According to r²SCAN+U, Ba₃MnTi₂O₉ (space group P6₃mc, no. 186) (600 K) has a lattice thermal conductivity κL in the a direction of 2.7 W/mK, a LTC along the b-axis of 2.7 W/mK and a phonon thermal conductivity parallel to c of 2.9 W/mK.

According to DFT-r2SCAN, ferroelectric barium aluminum oxide (300 K) has a grain-interior phonon thermal conductivity parallel to a at 100 nm grain size of 0.98 W/mK, a grain-interior phonon thermal conductivity parallel to b at 100 nm grain size of 0.98 W/mK and an intragranular κ_lat along the c axis (grain size 100 nm) of 2.2 W/mK.

According to DFT-r2SCAN, Zn₂Sn₂AsP₃ (space group C2, no. 5) (remark: without LO-TO splitting) has a maximum zone-center phonon frequency (no LO-TO splitting) of 344 cm⁻¹.

At the r²SCAN+U level, InTiF₆ (space group P1̄, no. 2) shows a vibrational contribution to the free energy at 50 K of 50 meV atom⁻¹, a vibrational contribution to the free energy at 100 K of 48 meV atom⁻¹, a vibrational contribution to the free energy at 200 K of 35 meV atom⁻¹, a vibrational contribution to the free energy at 298 K of 13 meV atom⁻¹, a vibrational contribution to the free energy at 600 K of -94 meV atom⁻¹ and a vibrational contribution to the free energy at 1000 K of -292 meV atom⁻¹.

According to DFT-r2SCAN, Y6Al2SiS14 (space group P3) has a single-crystal elastic constant C15 of 3.3 GPa.

At the DFT-r2SCAN level, SrCaGaGeN (space group P21/m) shows a mean onsite force constant of the strontium atoms of 75 N/m, a mean onsite force constant of the calcium atoms of 94 N/m, a mean onsite force constant of the gallium atoms of 186 N/m, a mean onsite force constant of the germanium atoms of 110 N/m and a mean onsite force constant of the nitrogen atoms of 149 N/m.

At the DFT-r2SCAN level, BaCa2Y6O12 (space group P-6) shows a specific isochoric heat capacity cv at T = 298 K of 0.462 J/g·K.

According to DFT-r2SCAN, Sr3ZnNb2O9 (space group P-3m1) has an incompressibility of 157 GPa.

According to HSE06 + SOC, holes in α-quartz-type GaAsO4 (space group P3121) (remark: The holes are so heavy that they may hop rather than move in bands, which the calculation assumes) has a maximum S²σ/τ at 300 K of 14 ×10¹⁰ W/(m K² s), a maximum S²σ/τ at 600 K of 12 ×10¹⁰ W/(m K² s) and a maximum S²σ/τ at 900 K of 11 ×10¹⁰ W/(m K² s).

At the HSE06 + SOC level, CB electrons in Mg₂CdTe₃ (space group Cc, no. 9) shows a maximum power factor divided by relaxation time at 900 K with a Seebeck coefficient magnitude of at least 100 μV/K of 8.0 ×10¹⁰ W/(m K² s).

According to DFT-r2SCAN, Rb₂Ti(IO₃)₆ (space group R3̄, no. 148) (remark: without LO-TO splitting) has a maximum zone-center phonon frequency (no LO-TO splitting) of 849 cm⁻¹.

According to HSE06 + SOC, mobile holes (h⁺) in ZnGaAlO₄ (space group Imma, no. 74) has a maximum S²σ/τ at 300 K of 48 ×10¹⁰ W/(m K² s), a maximum S²σ/τ at 600 K of 65 ×10¹⁰ W/(m K² s) and a maximum S²σ/τ at 900 K of 74 ×10¹⁰ W/(m K² s).

According to r²SCAN+rVV10, Mg₂Al₂Se₃S₂ (space group P3̄m1, no. 164) has a root mean square atomic displacement (Mg, ∥ c, 298 K) of 0.114 angstrom, an rms displacement of Mg perpendicular to c at 298 K of 0.107 angstrom, a root mean square atomic displacement (Al, ∥ c, 298 K) of 0.104 angstrom, an rms displacement of Al perpendicular to c at 298 K of 0.098 angstrom, a root mean square atomic displacement (Se, ∥ c, 298 K) of 0.102 angstrom and an rms displacement of Se perpendicular to c at 298 K of 0.094 angstrom.

According to DFT-r2SCAN, YAgSeS (space group P2₁, no. 4) has a maximum e33 over all directions of 0.20 C/m², an effective d33 along the optimum direction of 2.3 pC/N, a maximum piezoelectric strain constant in shear of 8.8 pC/N, an absolute value of the hydrostatic piezoelectric charge coefficient of 0.5 pC/N, a longitudinal piezoelectric g constant maximised over direction of 14.6 mV m/N and a largest squared electromechanical coupling coefficient for thickness vibration of 0.2 %.

According to DFT-r2SCAN, TaMn2 (space group P63/mmc) has an rms vibrational amplitude of tantalum along a single axis at T = 0 K of 0.029 angstrom and an rms vibrational amplitude of manganese along a single axis at T = 0 K of 0.039 angstrom.

According to DFT-r2SCAN, DyMoO₄F (space group P2₁/c, no. 14) has an rms displacement of Dy along the a axis at 298 K of 0.074 angstrom, a square root of the b-axis mean-square displacement of Dy at 298 K of 0.078 angstrom, a root mean square atomic displacement (Dy, ∥ c, 298 K) of 0.068 angstrom, an rms displacement of Mo along the a axis at 298 K of 0.078 angstrom, a square root of the b-axis mean-square displacement of Mo at 298 K of 0.069 angstrom and a root mean square atomic displacement (Mo, ∥ c, 298 K) of 0.075 angstrom.